DFT-PBEsol gives a Ni atom occupying a Co lattice site (next to 12 Co) in ZnCo₃ (P6̄m2) (8.33% Ni) a density of states within about 0.4 eV of the Fermi energy of 0.942 states/eV per atom, a spin polarisation near the Fermi level of -37.49 %, a net spin magnetic moment per cell of 15.78 Bohr magnetons and a maximum spin magnetic moment on a single atom of 1.581 Bohr magnetons.
DFT-HSE06 gives the (001) Ti₄CSb₂ surface (I4/mmm) (21.0 Å film) a calculated band gap Eg of 0.00 eV.
DFT-HSE06 gives the (010) surface of AuAg5Zn6 (Cmmm) (19.7 Å film) (remark: doubtful: the k-mesh, or the interpolation on it, may be too coarse) a work function φ of 4.57 eV.
TM predicts that the (010) surface of BaPdCl4 (Pbcn) (18.6 Å film) has an electron affinity χ of 4.09 eV.
DFT-PBEsol gives WNb₄Ge₃ (I4/mcm) a density of states within about 0.4 eV of the Fermi energy of 0.550 states/eV per atom, a VRH shear modulus G of 111.5 GPa, a VRH-averaged elastic modulus E of 283.9 GPa, an elastic tensor component C11 of 391.6 GPa, an elastic tensor component C12 of 141.1 GPa and an elastic tensor component C13 of 112.3 GPa.
PBEsol+D3 predicts that In₇CdSe₈ (Cm) (far pair) (remark: doubtful: it includes the strain energy of another functional's geometry) has a pairwise interaction energy ΔE_int (positive = repulsive) of 0.051 eV.
DFT-HSE06 predicts that Sn₂Pt₄YCa (P6̄m2) has a density of states within about 0.4 eV of the Fermi energy of 0.409 states/eV per atom.
HSE06+D3(BJ) gives neutral antisite Ga on the S sublattice in Ga₂SeS (R3̄m) (32-atom cell) (remark: doubtful) a net spin magnetic moment per cell of 0.000 Bohr magnetons and a maximum spin magnetic moment on a single atom of 0.000 Bohr magnetons.
DFT-PBEsol predicts that the neutral Na vacancy in ZnNaSb (P4/nmm) (under -1.5% of biaxial strain in the (001) plane, 24-atom cell, from the pure elements) has a defect formation enthalpy ΔHf of 1.01 eV.
PET-OMat-S (machine-learned potential) gives AlGa₂BAs₄ (Cm) (remark: without LO-TO splitting) a highest Γ-point phonon frequency of 582 cm-1.
DFT-PBEsol predicts that the neutral Cu vacancy in GaCuCl₂I₂ (P1) (36-atom cell) has a maximum spin magnetic moment on a single atom of 0.125 Bohr magnetons.
TM gives SnGeSe₂ (P2₁/c) a calculated direct band gap of 1.118 eV.
DFT-HSE06 gives TaHfVC₃ (P3m1) a density of states within about 0.4 eV of the Fermi energy of 0.272 states/eV per atom.
r2SCAN+rVV10 gives a Zn atom occupying a Cu lattice site in Cu₄IrNb (F4̄3m) (1 in 16) a density of states within about 0.4 eV of the Fermi energy of 0.365 states/eV per atom.
DFT-r2SCAN gives a neutral H interstitial in Ba₆Na₁₆N (Im3̄m) (46-atom cell) a maximum host-atom displacement Δr_max of 0.246 Å.
DFT-r2SCAN predicts that Ta₄TiC₄ (I4/m) has a density of 12.52 g cm⁻³, an average nearest-neighbor distance of 2.099 Å, a lattice constant a of 6.988 Å, a cell length c of 4.454 Å and an avg. distance from Ta to its 5 NNs of 2.202 Å.
DFT-HSE06 predicts that the neutral La vacancy (14-fold site) in La₅Si₃O (Fmmm) (36-atom cell, from the pure elements) (remark: doubtful: it includes the strain energy of another functional's geometry) has a defect formation enthalpy ΔHf of 0.91 eV.
PET-OMat-S (machine-learned potential) gives the (0001) Al₂Pt₃ surface (P6₃/mmc) (19.4 Å film) a surface energy per unit area of 0.78 J/m^2.
WC gives a Ge atom occupying an Al lattice site (site 1 of 3) in Al₅GaN₅P (R3) (1 in 10) (remark: doubtful: it includes the strain energy of another functional's geometry) a ΔE_sub of 3.64 eV.
GW (G₀W₀@r2SCAN) gives CoCs₂S₂F (P3̄m1) a calculated largest energy gap near the Fermi level of 1.721 eV and a calculated HOMO-LUMO gap of 1.721 eV.
DFT (LDA) predicts that the (112̄0) Al₃CuNi surface (R3m) (5.5 Å film) (remark: doubtful: it includes the strain energy of another functional's geometry) has a surface energy per unit area of 1.53 J/m^2.
BEEF-vdW gives Ca substituting for Cu in Cu2Al3 (P-3m1) (1 in 12) (remark: doubtful: it includes the strain energy of another functional's geometry) a ΔE_sub of 0.85 eV.
DFT-PBEsol gives a (001) surface slab of Ni₃Nb (about 14 Å thick) a lattice constant a of 4.196 Å, a length of lattice vector b of 5.048 Å, an average nearest-neighbor distance of 2.472 Å and a thickness between the outermost atoms of 11.79 Å.
DFT-PBEsol predicts that In₅AlP₂As₃Sb (Pm) has a bulk modulus B0 of 58 GPa.
DFT-r2SCAN predicts that SbAs3Ag4Se8 (R-3m) (remark: doubtful: the cell and its end members may not have kept one structure) has a mixing energy relative to SbAgSe₂ and AsAgSe₂ in the R3̄m structure of 8.890 meV atom⁻¹.
DFT-HSE06 gives the (010) SnPb₃Se₂Te₂ surface (Cm) (11.0 Å film) a calculated band gap Eg of 0.92 eV.
DFT-r2SCAN predicts that the (101̄1) Cd₂BaLi₂Ge₂ surface (R3̄m) (7.8 Å film) has an ionization energy of 3.32 eV.
DFT-HSE06 predicts that the (100) Ni₂ScGe₂ surface (I4/mmm) (5.8 Å film) (remark: doubtful: it includes the strain energy of another functional's geometry) has a surface energy per unit area of 1.69 J/m^2.
DFT (LDA) predicts that Co₂MnSe₆ (C2/m) has a density of states within about 0.2 eV of the Fermi energy of 0.480 states/eV per atom, a spin polarisation near the Fermi level of -4.13 % and a maximum spin magnetic moment on a single atom of 2.990 Bohr magnetons.
DFT-PBEsol predicts that pyrite-type MgO₂ has a volume per atom of 9.5 A^3/atom.
DFT-HSE06 predicts that the (110) Mg₂GeSiN₄ surface (Pmn2₁) (8.4 Å film) has an average nearest-neighbor distance of 1.817 Å, a film thickness (nucleus to nucleus) of 7.358 Å and a minimum distance between any two atoms of 1.664 Å.
optB88-vdW predicts that Ru₂CoNb₃Si₃ (Amm2) has a density of states within about 0.4 eV of the Fermi energy of 0.768 states/eV per atom.